At the rev-vdW-DF2 with HSE06 band edges level, W_i in Al8SbAs7 (F-43m) (ordered alloy, chemical potentials referenced to the elemental phases) (remark: a lower state may be missing; not checked against measurements) shows a ΔHf (EF = E_VBM + Eg/2) of 4.00 eV and a favored charge state for the Fermi level at the gap center of 1 e.
According to HSE06 hybrid DFT, As on Te's site in trigonal Te (P3121) (with the pure elements as reservoirs) (remark: an unsure finite-size correction; not checked against measurements) has a ΔHf (EF = E_VBM + Eg/2) of 0.39 eV.
According to rev-vdW-DF2 with HSE06 band edges, Er on Sb's site in BiSbTe3 (P2/m) (an ordered alloy, with the pure elements as reservoirs) (remark: an unsure finite-size correction; the guest's 4f shell is frozen; not checked against measurements) has a ΔHf (EF = E_VBM + Eg/2) of -2.89 eV and a favored charge state for the Fermi level at the gap center of 0.00 e.
According to rev-vdW-DF2 with HSE06 band edges, Na_Al in gallium aluminum phosphide (Ga3AlP4) (P-43m) (ordered alloy, chemical potentials referenced to the elemental phases) (remark: not checked against measurements) has a ΔHf (EF = E_VBM + Eg/2) of 2.98 eV and a favored charge state for the Fermi level at the gap center of -2 e.
At the r2SCAN with HSE06 band edges level, Si_N in Al7BN8 (Cm) (ordered alloy, lattice site 2a, coordination shell B ×1, Al ×3 at avg. 1.83 Å, μi = μi(pure element)) (remark: an unsure finite-size correction; not checked against measurements) shows a ΔHf (EF = E_VBM + Eg/2) of 8.29 eV and a favored charge state for the Fermi level at the gap center of 3 e.
At the rev-vdW-DF2 with HSE06 band edges level, Pd_In in indium aluminum arsenide (InAl3As4) (P-43m) (ordered alloy, chemical potentials referenced to the elemental phases) (remark: not checked against measurements) shows a ΔHf (EF = E_VBM + Eg/2) of 1.66 eV and a favored charge state for the Fermi level at the gap center of -1 e.
According to r2SCAN+rVV10 with HSE06 band edges, Sr on Ge's site in Ge4Se3S (P-1) (an ordered alloy, on the 2i site with 1 S + 2 Se neighbours at a mean 2.53 Å, with the pure elements as reservoirs) (remark: not converged with the cell's size; not checked against measurements) has a ΔHf (EF = E_VBM + Eg/2) of -3.88 eV and a favored charge state for the Fermi level at the gap center of 0.00 e.
At the HSE06 hybrid DFT level, Si on O's site in rutile GeO2 (P42/mnm) (with the pure elements as reservoirs) (remark: not checked against measurements) shows a ΔHf (EF = E_VBM + Eg/2) of 3.54 eV, a favored charge state for the Fermi level at the gap center of 4 e, an energy of formation for net charge +4 with the electron chemical potential at the VBM of -4.01 eV, an energy of formation for net charge +2 with the electron chemical potential at the VBM of 1.21 eV and an energy of formation for net charge 0 with the electron chemical potential at the VBM of 7.87 eV.